Simulation summary

Crystal	Case	Method	Remark	Maximum cross-section σ_max of the 1st of 2 O K-edge absorption peaks [Mb]	Peak absorption cross section at the oxygen K edge (2nd peak out of 2) [Mb]
low-density a-InGaZnO4 (ρ = 4.75 g/cm³)	O atom (neighbours Zn at 2.05 Å (which has 5 O), In at 2.18 Å (5 O), In at 2.21 Å (6 O), In at 2.31 Å (6 O)), defect-free, quenched sample 1, rearranged to a lower form, 1 eV broadening, energy scale calibrated to ZnO's measured peak	r2SCAN with a full core hole	not checked against measurements; a learned potential made the glass	1.41	0.77